{"compound": "amorphous Ga2O3", "system": "Ga atom (bonded to 5 O; 3.52 Å from the defect) at an O vacancy with one H 3.0 Å away (charge -1; as H on metal; the missing O was bonded to 3 Ga; the metals nearest to the vacant site are Ga at 1.0 Å, Ga at 1.8 Å, Ga at 2.5 Å, Ga at 3.0 Å and Ga at 3.2 Å)", "method": "HSE06 on r2SCAN geometries", "remark": "such values missed their lab check; a learned potential made the glass; metals trap two of the electrons; includes a lasting rearrangement of the glass", "NQCC C_Q for Ga-71 [MHz]": -23.1}
{"compound": "In-Ga-O in the amorphous phase (In:Ga at. ratio 1:2)", "system": "Ga atom (bonded to 5 O; to 6 O without the defect; 2.33 Å from the defect) at an O vacancy holding two H (charge +2; as one H on metal and a hydroxyl; the missing O was bonded to 3 Ga; nearest metals Ga at 2.0 Å, Ga at 2.1 Å, Ga at 2.3 Å, Ga at 2.8 Å and Ga at 3.1 Å)", "method": "HSE06 on r2SCAN geometries", "remark": "such values missed their lab check; a learned potential made the glass", "NQCC C_Q for Ga-71 [MHz]": -17.3}
{"compound": "In-Ga-O in the amorphous phase (In:Ga at. ratio 1:5)", "system": "Ga atom (bonded to 5 O at 1.90 to 1.98 Å), sample 6, generated by quenching, no defect introduced", "method": "r2SCAN meta-GGA", "remark": "such values missed their lab check; a learned potential made the glass", "NQCC C_Q for Ga-71 [MHz]": 13.0, "electric field gradient asymmetry parameter": 0.53}
{"compound": "amorphous In-Ga-Zn oxide (In:Ga:Zn = 1:4:1)", "system": "Ga atom (bonded to 4 O; 3.54 Å from the defect) at an O vacancy holding one H (charge +1; as H on metal; the missing O was bonded to 2 Ga and 1 Zn; nearest metals Ga at 1.7 Å, Ga at 2.2 Å, Zn at 2.7 Å, Ga at 2.9 Å and Ga at 3.5 Å)", "method": "r2SCAN meta-GGA", "remark": "such values missed their lab check; a learned potential made the glass; the sign means little, as η is near 1", "NQCC C_Q for Ga-71 [MHz]": 17.2, "electric field gradient asymmetry parameter": 0.97}
{"compound": "amorphous Ga-Zn oxide (Ga:Zn = 5:1)", "system": "Ga atom (bonded to 5 O; 3.57 Å from the defect) at an O vacancy holding one H (charge +1; as H on metal; the missing O was bonded to 3 Ga; nearest metals Ga at 1.8 Å, Ga at 1.8 Å, Ga at 2.0 Å, Zn at 2.9 Å and Ga at 3.0 Å)", "method": "r2SCAN meta-GGA", "remark": "such values missed their lab check; a learned potential made the glass", "NQCC C_Q for Ga-71 [MHz]": 20.3, "electric field gradient asymmetry parameter": 0.67}
{"compound": "Ga-Zn-O in the amorphous phase (Ga:Zn at. ratio 2:1)", "system": "Ga atom (bonded to 5 O; to 4 O without the defect; 2.43 Å from the defect) at interstitial H (charge +1; as a hydroxyl; nearest metals Ga at 2.4 Å, Zn at 2.5 Å, Zn at 2.6 Å, Ga at 2.7 Å and Ga at 3.0 Å)", "method": "HSE06 on r2SCAN geometries", "remark": "such values missed their lab check; a learned potential made the glass; includes a lasting rearrangement of the glass", "NQCC C_Q for Ga-71 [MHz]": 26.6}
{"compound": "non-crystalline In–Ga–Zn oxide with [In]:[Ga]:[Zn] = 2:3:1", "system": "Ga atom (bonded to 4 O; 2.95 Å from the defect) at an O vacancy holding two H (charge 0; as two H on metals; the missing O was bonded to 2 In and 1 Ga; nearest metals Ga at 1.8 Å, In at 2.1 Å, In at 2.5 Å, Ga at 3.0 Å and Zn at 3.0 Å)", "method": "LAK on r2SCAN geometries", "remark": "such values missed their lab check; a learned potential made the glass; the sign means little, as η is near 1", "NQCC C_Q for Ga-71 [MHz]": 6.6}